Computed values

Within GGA-PBEsol, Mg₂SnTe₄ (space group I4̄2m) is found to have an elastic stiffness constant C13 of 20.59 GPa, an elastic stiffness constant C33 of 33.27 GPa, an elastic stiffness constant C44 of 16.52 GPa, a νH of 0.299, a longitudinal sound velocity vl (polycrystalline) of 2.637 km/s and a vt (polycrystal) of 1.412 km/s.
Fe₂Ni₉Si (space group P4/mmm) was studied in r²SCAN, where its elastic stiffness constant C13 equals 173.1 GPa, its elastic stiffness constant C33 equals 312.5 GPa, its elastic stiffness constant C44 equals 148.6 GPa, its largest single-site spin moment (m_max) equals 3.238 μ_B, its νH equals 0.286 and its longitudinal sound velocity vl (polycrystalline) equals 6.534 km/s.
SrNiSeO₆ (space group P312) was studied in GGA-PBEsol, where its elastic stiffness constant C13 equals 64.14 GPa, its elastic stiffness constant C33 equals 148.8 GPa, its elastic stiffness constant C44 equals 47.38 GPa, its νH equals 0.291, its longitudinal sound velocity vl (polycrystalline) equals 6.303 km/s and its vt (polycrystal) equals 3.423 km/s.
K₂GeI₄ (space group I4/mmm) was studied in r²SCAN, where its elastic stiffness constant C13 equals 6.83 GPa, its elastic stiffness constant C33 equals 28.77 GPa, its elastic stiffness constant C44 equals 3.35 GPa, its νH equals 0.306, its longitudinal sound velocity vl (polycrystalline) equals 2.572 km/s and its vt (polycrystal) equals 1.361 km/s.
Within r²SCAN, MnFeSi₂ (space group P4/mmm) is found to have an elastic stiffness constant C13 of 180.9 GPa, an elastic stiffness constant C33 of 437.4 GPa, an elastic stiffness constant C44 of 141.8 GPa, a νH of 0.281, a longitudinal sound velocity vl (polycrystalline) of 8.164 km/s and a vt (polycrystal) of 4.503 km/s.
Within N12, AuRhO₂ (space group P6₃/mmc) is found to have an elastic stiffness constant C13 of 148.8 GPa, an elastic stiffness constant C33 of 356.6 GPa, an elastic stiffness constant C44 of 34.73 GPa, a νH of 0.365, a longitudinal sound velocity vl (polycrystalline) of 4.816 km/s and a vt (polycrystal) of 2.218 km/s.
Within r²SCAN, Sc₃Co₂Zn (space group P4/mmm) is found to have an elastic stiffness constant C13 of 60.86 GPa, an elastic stiffness constant C33 of 146.7 GPa, an elastic stiffness constant C44 of 66.24 GPa, a largest single-site spin moment (m_max) of 1.243 μ_B, a νH of 0.234 and a longitudinal sound velocity vl (polycrystalline) of 5.654 km/s.
Mn₇Cr (space group I4/mmm) was studied in r²SCAN (remark: doubtful), where its elastic stiffness constant C13 equals 70.74 GPa, its elastic stiffness constant C33 equals 224.8 GPa, its elastic stiffness constant C44 equals 116.8 GPa, its largest single-site spin moment (m_max) equals 3.595 μ_B, its νH equals 0.181 and its longitudinal sound velocity vl (polycrystalline) equals 6.003 km/s.
Mg₃Al₂Se₆ (space group R3) was studied in r²SCAN, where its elastic stiffness constant C13 equals 23.63 GPa, its elastic stiffness constant C33 equals 75.97 GPa, its elastic stiffness constant C44 equals 16.44 GPa, its νH equals 0.292, its longitudinal sound velocity vl (polycrystalline) equals 4.182 km/s and its vt (polycrystal) equals 2.266 km/s.
IrAsF₆ (space group R3̄) was studied in r²SCAN, where its elastic stiffness constant C13 equals 37.53 GPa, its elastic stiffness constant C33 equals 76.93 GPa, its elastic stiffness constant C44 equals 43.33 GPa, its νH equals 0.256, its longitudinal sound velocity vl (polycrystalline) equals 3.389 km/s and its vt (polycrystal) equals 1.940 km/s.
Within rVV10, Ca2NiO3Br (space group P4/nmm) is found to have an elastic stiffness constant C13 of 30.38 GPa, an elastic stiffness constant C33 of 53.11 GPa, an elastic stiffness constant C44 of 24.23 GPa, a largest single-site spin moment (m_max) of 0.688 μ_B and a νH of 0.258.
Ti₂Au₂AlGa (space group P4̄m2) was studied in r²SCAN, where its elastic stiffness constant C13 equals 106.4 GPa, its elastic stiffness constant C33 equals 181.1 GPa, its elastic stiffness constant C44 equals 74.80 GPa, its νH equals 0.311, its longitudinal sound velocity vl (polycrystalline) equals 4.861 km/s and its vt (polycrystal) equals 2.544 km/s.
MnPd3Ni4 (space group I4/mmm) was studied in GGA-PBEsol, where its elastic stiffness constant C13 equals 163.8 GPa, its elastic stiffness constant C33 equals 264.0 GPa, its elastic stiffness constant C44 equals 121.9 GPa, its largest single-site spin moment (m_max) equals 3.458 μ_B, its νH equals 0.307 and its longitudinal sound velocity vl (polycrystalline) equals 5.545 km/s.
TaFeAs (space group P-62m) was studied in r²SCAN (remark: doubtful: it relaxed to a cell whose proportions differ from the given one's by over 8%), where its elastic stiffness constant C13 equals 168.2 GPa, its elastic stiffness constant C33 equals 305.5 GPa, its elastic stiffness constant C44 equals 113.4 GPa, its largest single-site spin moment (m_max) equals 2.275 μ_B, its νH equals 0.322 and its longitudinal sound velocity vl (polycrystalline) equals 5.059 km/s.
Within HSE12s, kesterite-type copper zinc germanium sulfide is found to have an elastic stiffness constant C13 of 60.94 GPa, an elastic stiffness constant C33 of 105.7 GPa, an elastic stiffness constant C44 of 48.25 GPa, a νH of 0.297, a longitudinal sound velocity vl (polycrystalline) of 5.300 km/s and a vt (polycrystal) of 2.849 km/s.
Within rVV10, COSe (space group R3m) is found to have an elastic stiffness constant C13 of 2.37 GPa, an elastic stiffness constant C33 of 42.83 GPa, an elastic stiffness constant C44 of 3.07 GPa and a νH of 0.273.
Within GGA-PBEsol, In₄C₂SSe (space group I4̄) is found to have an elastic stiffness constant C13 of 68.85 GPa, an elastic stiffness constant C33 of 110.1 GPa, an elastic stiffness constant C44 of 51.81 GPa, a νH of 0.309, a longitudinal sound velocity vl (polycrystalline) of 4.749 km/s and a vt (polycrystal) of 2.495 km/s.
In₄BP₅ (space group I4̄m2) was studied in r²SCAN, where its elastic stiffness constant C13 equals 59.43 GPa, its elastic stiffness constant C33 equals 129.8 GPa, its elastic stiffness constant C44 equals 36.94 GPa, its νH equals 0.303, its theoretical Vickers hardness (Hv, empirical model) equals 5.277 GPa and its longitudinal sound velocity vl (polycrystalline) equals 5.184 km/s.
Zn₃SeTe₂ (space group I4̄m2) was studied in GGA-PBEsol, where its elastic stiffness constant C13 equals 43.88 GPa, its elastic stiffness constant C33 equals 73.81 GPa, its elastic stiffness constant C44 equals 33.63 GPa, its νH equals 0.300, its longitudinal sound velocity vl (polycrystalline) equals 3.955 km/s and its vt (polycrystal) equals 2.112 km/s.
Within HSE, TaAg₃ (space group P6̄m2) is found to have an elastic stiffness constant C13 of 64.28 GPa, an elastic stiffness constant C33 of 188.3 GPa, an elastic stiffness constant C44 of 28.56 GPa, a νH of 0.346, a longitudinal sound velocity vl (polycrystalline) of 3.798 km/s and a vt (polycrystal) of 1.845 km/s.
BaB₂HfO₆ (space group R3̄) was studied in GGA-PBEsol, where its elastic stiffness constant C13 equals 70.41 GPa, its elastic stiffness constant C33 equals 88.45 GPa, its elastic stiffness constant C44 equals 23.97 GPa, its νH equals 0.317, its longitudinal sound velocity vl (polycrystalline) equals 5.256 km/s and its vt (polycrystal) equals 2.721 km/s.
SrO₃ (space group P4̄2₁m) was studied in r²SCAN, where its elastic stiffness constant C13 equals 34.06 GPa, its elastic stiffness constant C33 equals 161.2 GPa, its elastic stiffness constant C44 equals 34.73 GPa, its νH equals 0.263, its longitudinal sound velocity vl (polycrystalline) equals 5.664 km/s and its vt (polycrystal) equals 3.213 km/s.
Within r²SCAN, AlB2-type NbB2 (space group P6/mmm) is found to have an elastic stiffness constant C13 of 190.8 GPa, an elastic stiffness constant C33 of 449.1 GPa, an elastic stiffness constant C44 of 224.5 GPa, a νH of 0.213, a longitudinal sound velocity vl (polycrystalline) of 9.178 km/s and a vt (polycrystal) of 5.544 km/s.
Within N12, CdBe3S3Te (space group R3m) is found to have an elastic stiffness constant C13 of 35.40 GPa, an elastic stiffness constant C33 of 119.6 GPa, an elastic stiffness constant C44 of 35.17 GPa, a νH of 0.267, a longitudinal sound velocity vl (polycrystalline) of 5.514 km/s and a vt (polycrystal) of 3.110 km/s.
Within DFT-LDA, CrFe2Ni9 (space group P4/mmm) is found to have an elastic stiffness constant C13 of 201.1 GPa, an elastic stiffness constant C33 of 355.3 GPa, an elastic stiffness constant C44 of 162.0 GPa, a largest single-site spin moment (m_max) of 2.830 μ_B, a magnetocrystalline anisotropy energy (MAE, easy axis positive) of 0.028 meV per atom and a magnetocrystalline anisotropy energy density (positive for an easy axis) of 0.444 MJ/m³.
Co₃Sn₄ (space group R3̄m) was studied in r²SCAN, where its elastic stiffness constant C13 equals 96.23 GPa, its elastic stiffness constant C33 equals 164.4 GPa, its elastic stiffness constant C44 equals 43.68 GPa, its largest single-site spin moment (m_max) equals 1.318 μ_B, its νH equals 0.365 and its longitudinal sound velocity vl (polycrystalline) equals 4.231 km/s.
LaAsO₃ (space group R3m) was studied in DFT-LDA (remark: doubtful: it relaxed to a cell whose proportions differ from the given one's by over 8%), where its elastic stiffness constant C13 equals 40.42 GPa, its elastic stiffness constant C33 equals 23.40 GPa, its elastic stiffness constant C44 equals 13.43 GPa, its νH equals 0.383, its longitudinal sound velocity vl (polycrystalline) equals 3.731 km/s and its vt (polycrystal) equals 1.627 km/s.
Rb₂HgSnSe₄ (space group I4̄2m) was studied in DFT-LDA, where its elastic stiffness constant C13 equals 13.71 GPa, its elastic stiffness constant C33 equals 66.50 GPa, its elastic stiffness constant C44 equals 12.72 GPa, its νH equals 0.265, its longitudinal sound velocity vl (polycrystalline) equals 2.807 km/s and its vt (polycrystal) equals 1.586 km/s.
Mg4ZnSe5 (space group R3m) was studied in GGA-PBEsol, where its elastic stiffness constant C13 equals 34.29 GPa, its elastic stiffness constant C33 equals 85.16 GPa, its elastic stiffness constant C44 equals 13.68 GPa, its νH equals 0.352, its longitudinal sound velocity vl (polycrystalline) equals 4.468 km/s and its vt (polycrystal) equals 2.136 km/s.
Mg2GaN (space group R-3m) was studied in GGA-PBEsol, where its elastic stiffness constant C13 equals 20.93 GPa, its elastic stiffness constant C33 equals 103.4 GPa, its elastic stiffness constant C44 equals 14.72 GPa, its νH equals 0.280, its longitudinal sound velocity vl (polycrystalline) equals 5.588 km/s and its vt (polycrystal) equals 3.090 km/s.
Within GGA-PBEsol, Rb2CaCl2Br2 (space group I4/mmm) is found to have an elastic stiffness constant C13 of 8.06 GPa, an elastic stiffness constant C33 of 33.99 GPa, an elastic stiffness constant C44 of 4.88 GPa, a νH of 0.298, a longitudinal sound velocity vl (polycrystalline) of 3.166 km/s and a vt (polycrystal) of 1.698 km/s.
Al₂SeS (space group R3m) was studied in rev-vdW-DF2, where its elastic stiffness constant C13 equals 10.58 GPa, its elastic stiffness constant C33 equals 35.84 GPa, its elastic stiffness constant C44 equals 8.97 GPa and its νH equals 0.251.